Simulation summary

When the reaction Ru(dmpd)2* → Ru(dmpd)* + dmpd* on Ru(0001) precovered with 0.6 dmpd per nm² (1.59 nm² cell, dmpd: 2,4-dimethylpentadienyl) is calculated with harmonic transition-state theory on rev-vdW-DF2 (remark: this method missed its lab check on clean surfaces' barriers; the path may rise further; any barrier to entering the layer is left out; only an estimate, as no saddle converged; may be too fast, as any rise to the separated fragments isn't counted), the log10 of the reactive uptake coefficient at 300 °C, excluding site blocking by the layer is -2.5. We ran harmonic transition-state theory on r2SCAN+rVV10//rev-vdW-DF2 on H loss from adsorbed NH3 to give NH2* and H* on Rh(211) after preadsorption of 1.7 C5H5 per nm² (slab area 1.78 × 10⁻¹⁴ cm² per cell) (remark: the same calculation in rev-vdW-DF2 missed its lab check on clean surfaces' barriers; the search may have missed a lower arrangement of the layer; any barrier to entering the layer is left out; the slab's lower magnetic state isn't used) and found that its log10 of the reactive uptake coefficient at 300 °C, excluding site blocking by the layer is -0.1. We ran harmonic transition-state theory on rev-vdW-DF2 on the reaction HBr* → Br* + H* on Mo(321) precovered with 7.2 Br per nm² (1.11 nm² cell) (remark: this method missed its lab check on clean surfaces' barriers; any barrier to entering the layer is left out; the saddle is mainly another motion than the bond's breaking) and found that its log10 of the reactive uptake coefficient at 300 °C, excluding site blocking by the layer is -0.8. We ran harmonic transition-state theory on r2SCAN+rVV10//rev-vdW-DF2 on the elementary step Ir(CH2CHCH2)3* → Ir(CH2CHCH2)2(CH2CCH2)* + H* on O-covered Ir(111) with 5.0 preadsorbed O atoms per nm² (slab area 1.61 × 10⁻¹⁴ cm² per cell) (remark: the same calculation in rev-vdW-DF2 missed its lab check on clean surfaces' barriers; any barrier to entering the layer is left out; may be too fast, as any rise to the separated fragments isn't counted) and found that its log10 of the reactive uptake coefficient at 300 °C, excluding site blocking by the layer is 0.0.